Formula, Space group, System, Method, Result, experiment
NaPbBiTe3, "Imm2, no. 44", -, r2SCAN+rVV10, ρ 6.94 g/cc; ΔE vs. competing phases 19 meV/atom; atomisation energy per atom 2.95 eV per atom, -
Tl2AgCuTe2, "Pmn2_1, no. 31", -, DFT-r2SCAN, ρ 8.53 g/cc; ΔE vs. competing phases 34 meV/atom; atomisation energy per atom 2.79 eV per atom, -
Cr3O2F4, "P2_1/c, no. 14", -, r2SCAN+U, ρ 4.36 g/cc, -
Pb2Au4SeS3, "P2_1, no. 4", -, r2SCAN+rVV10, ρ 9.43 g/cc; ΔE vs. competing phases 28 meV/atom; atomisation energy per atom 3.61 eV per atom, -
RbNbO3, "R3m, no. 160", -, r2SCAN+rVV10, ρ 5.57 g/cc; atomisation energy per atom 5.99 eV per atom, -
SrCu2Mn2S4, P2/m, -, DFT-r2SCAN, ρ 4.01 g/cc; ΔE vs. competing phases 60 meV/atom; atomisation energy per atom 4.16 eV per atom, -
EuGe2-type SrGe2, -, -, DFT-HSE06, ρ 5.07 g/cc; ΔE vs. competing phases -55 meV/atom, -
SrMgMn2Ge2, "P4/nmm, no. 129", -, DFT-r2SCAN, ρ 4.84 g/cc; ΔE vs. competing phases 45 meV/atom; atomisation energy per atom 3.36 eV per atom; DOS at E_F 0.21 per eV per atom, -
Mg3Ir2Ga3, "P-6m2, no. 187", -, DFT-PBE, ρ 8.08 g/cc; ΔE vs. competing phases -46 meV/atom; atomisation energy per atom 3.80 eV per atom; DOS at E_F 0.42 per eV per atom, -
SrCuScS3, Cmcm, -, vdW-DF3-opt2, ρ 4.13 g/cc; ΔE vs. competing phases -51 meV/atom, -
BaCaSi, "Pnma, no. 62", -, DFT-r2SCAN, ρ 3.44 g/cc; ΔE vs. competing phases -39 meV/atom; atomisation energy per atom 3.46 eV per atom, -
VOF3, "Cmcm, no. 63", -, r2SCAN+D4, ρ 3.56 g/cc, "VOF3 (phase not stated): density 2.459 g/cm³ (293 K, pycnometry)"
YbCuSb, P63/mmc, no spin, DFT-r2SCAN, ρ 8.89 g/cc; atomisation energy per atom 3.60 eV per atom; DOS at E_F 0.253 per eV per atom, -
Pa2Mo3Si4, "P2_1/c, no. 14", -, DFT-r2SCAN, ρ 9.38 g/cc; ΔE vs. competing phases -89 meV/atom; atomisation energy per atom 5.91 eV per atom; DOS at E_F 0.75 per eV per atom, -
N2S3Cl2, "P2_1, no. 4", -, r2SCAN+D4, ρ 2.16 g/cc; ΔE vs. competing phases 330 meV/atom, -
θ-Al2O3, -, -, DFT-r2SCAN, ρ 3.62 g/cc; ΔE vs. competing phases 20 meV/atom; atomisation energy per atom 6.43 eV per atom, "density 3.56 g/cm³ (θ, monoclinic); Al2O3 (phase not stated): cohesive energy 3081.9 kJ/mol (atomization enthalpy from thermochemical formation enthalpies)"